* WReS4 (space group P-6m2): rev-vdW-DF2 average DOS within approximately ±0.2 eV of the Fermi level 0.543 states/eV per atom, electron spin polarization in an energy window around E_F 14.71 %, largest local spin magnetic moment μ_spin 0.404 μ_B
* CrS2 (chromium disulfide) (space group P-3m1): DFT (LDA) average DOS within approximately ±0.2 eV of the Fermi level 0.746 states/eV per atom, mean magnitude of the group velocity on the Fermi surface 2.422 10⁵ m/s, electron spin polarization in an energy window around E_F 82.46 %, largest local spin magnetic moment μ_spin 2.046 μ_B
* KCu2Se2 (space group I4/mmm), P = 1.5 GPa: DFT-PBEsol average DOS within approximately ±0.2 eV of the Fermi level 0.564 states/eV per atom
* TaSnS4 (space group P-6m2): LAK average DOS within approximately ±0.2 eV of the Fermi level 0.404 states/eV per atom
* SnPb4Se5 (space group I-4m2), at the lattice parameters of ZnPb4Se5: DFT-PBEsol average DOS within approximately ±0.2 eV of the Fermi level 0.213 states/eV per atom
* WC-type tungsten mononitride, uniaxial strain ε = -1.6% along [1-100]: AM05 average DOS within approximately ±0.2 eV of the Fermi level 0.515 states/eV per atom, mean magnitude of the group velocity on the Fermi surface 7.076 10⁵ m/s
* ordered Mg0.5Cd0.5CuO2 (space group P4mm): r2SCAN+rVV10 average DOS within approximately ±0.2 eV of the Fermi level 0.229 states/eV per atom
* SnMoS2Se2 (space group P3m1): DFT (LDA) average DOS within approximately ±0.2 eV of the Fermi level 0.268 states/eV per atom
* CuSe (copper(II) selenide) (space group Pmmn): rVV10 average DOS within approximately ±0.2 eV of the Fermi level 0.456 states/eV per atom, mean magnitude of the group velocity on the Fermi surface 5.241 10⁵ m/s
* Cr3Ge (space group Pm-3m), -2.25% equibiaxial strain in (111): DFT-r2SCAN (remark: doubtful: the average over energy may be far from the value at the Fermi level itself, and can even change the other way) average DOS within approximately ±0.2 eV of the Fermi level 1.154 states/eV per atom
* KGaSSe, two-dimensional (2D) nanosheet: BLYP average DOS within approximately ±0.2 eV of the Fermi level 1.432 states/eV per atom
* corundum-type titanium(III) oxide, -0.5% equibiaxial strain in (10-10): DFT-PBEsol (remark: doubtful) average DOS within approximately ±0.2 eV of the Fermi level 0.395 states/eV per atom
* FePdCo2 (space group P4/mmm): LDA (VWN) average DOS within approximately ±0.2 eV of the Fermi level 0.933 states/eV per atom, electron spin polarization in an energy window around E_F -65.13 %, largest local spin magnetic moment μ_spin 2.724 μ_B
* Ta2WMo2 (space group Fmmm), +1.5% equibiaxial strain in (001): DFT-PBEsol average DOS within approximately ±0.2 eV of the Fermi level 0.555 states/eV per atom, energy relative to the unstrained structure 8.456 meV/atom, mean in-plane stress (negative in compression) 5.525 GPa
* ordered W0.5Mo0.5Te2, two-dimensional (2D) nanosheet: revPBE average DOS within approximately ±0.2 eV of the Fermi level 0.192 states/eV per atom
* TaWO5 (space group Amm2), +4.5% equibiaxial strain in (100): DFT-PBEsol average DOS within approximately ±0.2 eV of the Fermi level 0.358 states/eV per atom, energy relative to the unstrained structure 77.07 meV/atom, mean in-plane stress (negative in compression) 18.02 GPa